First-principles data

With PBEsol, we obtain for hexagonal MoP (under 5 GPa) a density of states N(E) averaged over approximately EF ± 0.2 eV of 0.368 states/eV per atom and a mean Fermi speed of 6.508 10⁵ m/s.

Calculations on LaO2SV (space group #123) with LAK (remark: not the ground state) yield a density of states N(E) averaged over approximately EF ± 0.2 eV of 0.331 states/eV per atom, a spin polarization around the Fermi energy of 86.39 % and a largest local spin magnetic moment μ_spin of 1.696 Bohr magnetons.

Calculations on Ba-I with PBE yield a density of states N(E) averaged over approximately EF ± 0.2 eV of 1.272 states/eV per atom, a mean Fermi speed of 3.714 10⁵ m/s, a Voigt–Reuss–Hill shear modulus of 5.80 GPa, a modulus of elasticity (Hill average) of 14.26 GPa, a C11 of 11.92 GPa and a C12 of 7.22 GPa. As measured, Ba (Im-3m) has a shear modulus of 4.86 GPa, a Young's modulus of 12.9 GPa (bcc), a C11 of 12.6 GPa (single crystal) and a C12 of 8 GPa (single crystal).

With PBEsol, we obtain for PbHg3SeTe3 (space group P4/mmm) (on the lattice of CdHg3SeTe3) (remark: doubtful) a density of states N(E) averaged over approximately EF ± 0.2 eV of 0.426 states/eV per atom.

Calculations on Heusler Ni2MnSn (space group Fm-3m) (-0.8% biaxial strain in the (111) plane) with PBEsol yield a density of states N(E) averaged over approximately EF ± 0.2 eV of 0.656 states/eV per atom, a mean Fermi speed of 4.337 10⁵ m/s, a spin polarization around the Fermi energy of -28.54 %, a largest local spin magnetic moment μ_spin of 3.334 Bohr magnetons, an E_strain of 1.815 meV/atom and a direction-averaged in-plane stress σip (positive for tension) of -2.602 GPa.

Calculations on Ga4S3Te3 (space group Immm) with LDA yield a density of states N(E) averaged over approximately EF ± 0.2 eV of 0.396 states/eV per atom.

With RPBE, we obtain for GeIr3Pd3Si2 (space group #174) a density of states N(E) averaged over approximately EF ± 0.2 eV of 0.657 states/eV per atom.

Calculations on ordered CdSe0.75S0.25 (space group #221) with PBE (remark: doubtful) yield a density of states N(E) averaged over approximately EF ± 0.2 eV of 0.137 states/eV per atom.